{"formula": "RbLiZnBr4", "sg": "P21/m", "xc": "r2SCAN+rVV10", "density of states effective mass for electrons [mₑ]": 0.40, "effective conduction band density of states (300 K) [per cm³]": 6.3e+18, "ΔE to next CB [eV]": 1.16, "effective hole mass [mₑ]": 1.4, "hole DOS effective mass [mₑ]": 3.0, "valence band effective density of states Nv at 300 K [per cm³]": 1.3e+20}
{"formula": "Pt₃Na₄O₈", "sg": "R3̄m, rhombohedral", "xc": "r2SCAN", "density of states effective mass for electrons [mₑ]": 4.3, "effective conduction band density of states (300 K) [per cm³]": 2.2e+20, "ΔE to next CB [eV]": 0.01, "effective hole mass [mₑ]": 5.4, "hole DOS effective mass [mₑ]": 14, "valence band effective density of states Nv at 300 K [per cm³]": 1.3e+21}
{"formula": "α-Ga₂O₃", "xc": "r2SCAN", "density of states effective mass for electrons [mₑ]": 0.25, "effective conduction band density of states (300 K) [per cm³]": 3.2e+18, "ΔE to next CB [eV]": 3.86, "effective hole mass [mₑ]": 1.9, "hole DOS effective mass [mₑ]": 6.9, "valence band effective density of states Nv at 300 K [per cm³]": 4.5e+20}
{"formula": "AlCuTlF₆", "sg": "C2, monoclinic", "xc": "r2SCAN", "density of states effective mass for electrons [mₑ]": 13, "effective conduction band density of states (300 K) [per cm³]": 1.1e+21, "splitting between the lowest CB and the next like-spin CB [eV]": 3.30, "energy of the opposite-spin conduction band minimum above the CBM [eV]": 3.34, "effective hole mass [mₑ]": 31, "hole DOS effective mass [mₑ]": 14}